Formula; Symmetry; Case; Functional; Remark; E_vac − EF [eV]
rhombohedral manganese gold nitride Mn2AuN; #166; (11-20) face, thickness t = 5.7 Å; DFT-r2SCAN; -; 4.37
monoclinic Y3Se2S2; #12; (001) face, thickness t = 13.6 Å; DFT-r2SCAN; -; 3.74
monoclinic intermetallic Ca5Pt2; #15; (001) face, thickness t = 11.2 Å; DFT-r2SCAN; -; 2.88
tetragonal intermetallic Sc5PdGa4; #123; (110) face, thickness t = 9.4 Å; WC; -; 3.49
lanthanum palladium copper oxide La2PdCuO6; -; thin film exposing the (11-20) face, thickness ≈ 8 Å; TM; -; 5.49
intermetallic Fe2Co3Ni2; -; thin film exposing the (100) face, around 8 Å in thickness, indices relative to the ordered structure's axes, outermost Fe exchanged for Ru; DFT-r2SCAN; -; 4.19
tetragonal intermetallic LaZr2Ga2; #139; (100) face, thickness t = 6.4 Å; DFT-PBEsol; -; 3.39
orthorhombic palladium copper germanide Pd6Cu5Ge; #65; (010) face, thickness t = 18.9 Å; DFT-PBEsol; -; 4.99
L10 PtHg; -; (110) face, thickness t = 8.4 Å; DFT-PBEsol; doubtful; 4.85
trigonal intermetallic Nb2Ru; #164; (10-10) face, thickness t = 3.9 Å; DFT-HSE06; -; 4.01
cubic intermetallic MoCoGa; #216; (110) face, thickness t = 5.9 Å; DFT-r2SCAN; -; 4.44
zirconium tantalum carbide ZrTaC2; -; thin film exposing the (010) face, thickness of about 9 Å, with substitution of the outermost Ta by Mo; DFT-HSE06; doubtful: this k-mesh is coarse for a metal; 3.46
YbTl3; -; (111) film, about 8 Å thick, with Pb for the outermost Tl; DFT-r2SCAN; doubtful; 3.80
hexagonal intermetallic Mg3Y3Pt2Al; #189; (10-10) face, thickness t = 12.9 Å; mBEEF; -; 3.30
hexagonal calcium tungsten nitride Ca3WN3; #176; (0001) face, thickness t = 7.5 Å; DFT (LDA); -; 2.05
tetragonal yttrium iridium silicide YIrSi3; #107; (100) face, thickness t = 4.2 Å; MS-PBEl; -; 4.32
rhombohedral zinc hafnium nitride ZnHfN2; #166; (10-10) face, thickness t = 9.5 Å; DFT-r2SCAN; -; 4.58
Ni5Ge; -; (100) film, about 11 Å thick; DFT-PBEsol; -; 4.62
FeCo5; P-3m1; (10-10) surface, 10.2 Å film; DFT-r2SCAN; doubtful: the cells may differ in a second way, such as a distortion that only some of them made, so their differences needn't come from the stated change; 4.65
CoNiSi2; P21; (100) surface, 8.8 Å film; DFT-r2SCAN; -; 5.06
tetragonal intermetallic LaAu2Ag2; #139; (100) face, thickness t = 4.0 Å; HISS; -; 4.01
Ba3CuIn; C2/m; (010) surface, 8.6 Å film; DFT-r2SCAN; -; 2.13
orthorhombic hafnium cobalt germanide Hf3CoGe2; #62; (100) face, thickness t = 15.8 Å; optB88-vdW; -; 4.05
orthorhombic magnesium copper nickel germanide Mg2CuNiGe2; #72; (010) face, thickness t = 6.2 Å; OFR2; -; 3.64